Computed values

formula & system & method & remark & NQCC C_Q for ¹⁷O [MHz] \\
\hline
amorphous InGaZnO4 & O atom (bonded to 2 In and 2 Zn; 3.79 Å from the defect) at an O vacancy (charge +2; the missing O was bonded to 1 In and 2 Zn; nearest metals In at 2.2 Å, Zn at 2.4 Å, Zn at 2.5 Å, Ga at 2.7 Å and Ga at 2.8 Å) & HSE06 on r2SCAN geometries & such values missed their lab check; a learned potential made the glass & 3.43 \\